Computed values

1. monoclinic ordered In0.125Ga0.625Al0.25As (space group C2), at 1.5 gigapascals: HSE06 longest distance from Ga to its first shell of neighbours 2.470 Å, change in volume -2.001 %
2. hexagonal ScAgNiGa (space group P-6m2): LDA (remark: doubtful: it includes the strain energy of another functional's geometry) energy relative to the P63mc structure 5.95 meV/atom